Calculated properties

At the DFT-LDA level, TiSi7C8 [P3m1] shows an E_form of -0.21 eV per atom.

According to PET-OMAD-S (machine-learned potential), Zr3CN2 [C2/m, monoclinic] (C2/m order with 44% unlike pairs) has an E_form of -1.68 eV per atom.

According to AM05, Nb2LaKO6 [P4/mmm, tetragonal] has a calculated bandgap energy of 0.00 eV.

In the lab, CoTi (Pm-3m) at ambient pressure shows a band gap of 0 eV (a metal, no gap). According to WC, CoTi [Pm-3m, cubic] (at 4 GPa) has a calculated bandgap energy of 0.00 eV.